V-doped SiGe (F-43m, 6.25% of Si sites substituted, 1.5×10²¹ cm⁻³), periodically doped ordered alloy, neutral impurities, r2SCAN cell parameters from before doping, excluding SOC; LAK on r2SCAN geometries (remark: not checked against measurements); share of the conduction band edge on V: 23 %; spin splitting of the conduction band edge (minority minus majority): 0.049 eV
heavily vanadium-doped β-Ga$_{2}$O$_{3}$ (C2/m) with dopants occupying 4.17% of the gallium sites (1.6×10²¹ atoms/cm³), neutral dopant in a periodic supercell, site coordinated by 6 O, undoped r2SCAN lattice parameters, C$_{s}$ site symmetry, without SOC; LAK on r2SCAN geometries (remark: not checked against measurements); share of the conduction band edge on V: 1.5 %; spin splitting of the conduction band edge (minority minus majority): 0.015 eV